Calculated properties

Al2CoRu [P21, No. 4]; PET-OMat-S (machine-learned potential); lowest optical phonon at the zone centre (negative if imaginary): 100.9 cm⁻¹
Na4SbVAs4 [I222, No. 23]; PBE; lowest optical phonon at the zone centre (negative if imaginary): 52.30 cm⁻¹